DFT results

compound & symmetry & theory & remark & result \\
\hline
Ta$_{11}$W intermetallic & Cmmm & r2SCAN meta-GGA & - & Re ε$_{r}$ at 633 nm wavelength -2.7; optical dielectric constant (imaginary part, 633 nm) 8.2 \\
PtSiBi & C2/m & r2SCAN meta-GGA & - & Pt–Si nearest-neighbor distance 2.40 Å; Pt–Bi nearest-neighbor distance 2.85 Å \\
ScMnGa intermetallic & P6$_{3}$/mmc & r2SCAN meta-GGA & - & magnetization M 0.00 μB/atom \\
monoclinic UCu$_2$Ba$_2$Te$_5$ & C2/m, monoclinic & HSE06 hybrid DFT & - & calculated VBM–CBM gap 1.01 eV \\
calcium palladium silicide CaPd$_{4}$Si$_{2}$ & P4$_{2}$/mnm & r2SCAN meta-GGA & - & bulk modulus 142 GPa \\
PaNaGeO$_{5}$ & C2/c & r2SCAN meta-GGA & - & calculated VBM–CBM gap 3.70 eV \\
FeLaPoO$_{6}$ & P-31c & r2SCAN+U & - & 6p orbital population per Po atom (occupied states) 1.3; Po 6p-band center vs. VBM (occupied states) -4.74 eV; 2p orbital population per O atom (occupied states) 4.9; O 2p-band center vs. VBM (occupied states) -2.28 eV \\
LaScZn17 & R3m & r2SCAN meta-GGA & metallic, and in good metals electrons carry most of the heat & K/G 1.56; speed of longitudinal sound waves 4.86 km/s; transverse elastic wave velocity v$_{t}$ 2.86 km/s; average elastic wave velocity v$_{m}$ 3.17 km/s; T$_{D}$ 377 K; minimum lattice thermal conductivity 0.94 W/(m K) \\
BaMoP$_{2}$O$_{8}$ & P-3 & r2SCAN+U & - & band gap pressure coefficient 50.1 meV/GPa; calculated band gap volume deformation potential -2.70 eV; calculated volume deformation potential of the minimum direct band gap -1.24 eV; d(log moment)/d(log volume) 0.03; bulk modulus B 54.0 GPa \\
rubidium silver mercury chloride Rb$_{3}$Ag$_{2}$HgCl$_{9}$ & P-3m1 & r2SCAN+rVV10 & - & reflectance at 450 nm 4 %; reflectance at 550 nm 2 %; reflectance at 633 nm 5 %; reflectance at 650 nm 9 % \\
VWNi$_{6}$ intermetallic & Pmm2 & r2SCAN meta-GGA & - & ρ × λ (worst axis) 27.8 ×10⁻¹⁶ Ω m² \\
Zr2Ni2In & P4/mbm & r2SCAN meta-GGA & - & bare plasma frequency ω$_{pl}$ 3.57 eV; root-mean-square Fermi velocity 3.83 ×10⁵ m/s; product of electrical resistivity ρ and carrier mean free path λ 15.6 ×10⁻¹⁶ Ω m²; minimum plasma energy ħω_p 2.43 eV; Drude plasma energy (maximum over directions) 5.14 eV; ρλ along the most favorable axis 8.08 ×10⁻¹⁶ Ω m² \\
C$_{12}$H$_{15}$NO$_{5}$ & P2$_{1}$ & r2SCAN+rVV10 & - & effective electron mass in the b direction 4.1 m_0; effective mass of electrons along the crystallographic a axis 49 m_0 \\
sodium bismuth plutonium oxide Na$_{2}$BiPuO$_{6}$ & R3 & r2SCAN+U & - & magnetization M 0.00 μB/atom \\
AlTlSi$_{3}$O$_{8}$ & P-1 & r2SCAN shifted to the HSE06 gap & - & principal refractive index at 589 nm (axis inclined 21° to c) 1.65; refractive index n at 36° from [100] (λ = 589 nm) 1.66; n(589 nm) at 32° from the b axis 1.66 \\
NaTl2PaSe4 & P2/m & r2SCAN+rVV10 shifted to the HSE06 gap & - & refractive index n at 28° from [100] (λ = 589 nm) 2.77; RI at 589 nm (along b) 2.97; principal refractive index at 589 nm (axis inclined 11° to c) 3.28 \\